DFT results

compound & space group & case & theory & local magnetic moment on Li in the most stable configuration [Bohr magnetons] & defect-induced volume change upon relaxation, lowest-energy state [Å³] & closest Li-Zr contact in the lowest-energy structure [Å] \\
\hline
Zr & P6$_3$/mmc, No. 194 & Li diffusion via vacancies, on the Zr sublattice, in a pair with one Zr vacancy & r²SCAN & 0 & -14.7 & 3.15 \\